Simulation summary

According to DFT (r2SCAN), an O atom (bonded to 1 In and 2 Ga; 3.09 Å from the defect) at interstitial H (charge +1; as a hydroxyl; nearest metals Ga at 2.5 Å, In at 2.6 Å, Ga at 2.7 Å, In at 2.9 Å and Ga at 2.9 Å) in amorphous In-Ga-Zn oxide (In:Ga:Zn = 2:3:1) (remark: not checked against measurements; a learned potential made the glass; without the cell's charged background, about 0.2 eV higher per unit of positive charge; with the core hole its sign may differ) has an initial-state O 1s binding-energy shift (relative to its element's mean in the defect-free film) of -0.10 eV and an initial-state O 1s binding-energy shift (relative to the same atom without the defect) of 0.22 eV.

At the ωB97X-D3(BJ) level, the transition state of the gas-phase abstraction Sc(acac)3 + H → Sc(CH3C(O)CHC(CH2)O)(acac)2 + H2 (doublet path; acac: acetylacetonate) shows a magnitude of the imaginary frequency of 1490 cm-1, a total Hirshfeld charge on the first reactant's atoms of 0.00 e and a net spin population on the first reactant's atoms of 0.55.

At the PBEsol on HSE06 geometries level, the F–Mg complex (F_O–Mg_Al) in θ-Al2O3 (charge +1, spin 1/2, on the O site with 3 Al at a mean 1.83 Å and the Al site with 6 O at a mean 1.93 Å, about C1 symmetry, nucleus: Al with 6 O at 1.87 to 1.98 Å, 1.98 Å from the atom with the most spin) (remark: HSE06, which gave the structure, may spread the hole too far) shows a quadrupole coupling eQVzz/h of ²⁷Al of 3.07 MHz and a net spin on the atom (in its Voronoi cell) of -0.004 electrons.

At the r2SCAN+rVV10 level, a 5-atom Pd cluster on bare NiAl(110) (lowest form found, unreacted with the surface) (remark: this method missed its lab check; a larger cell may hold a lower, longer shape) shows an energy to detach one atom as an isolated adatom of 0.33 eV.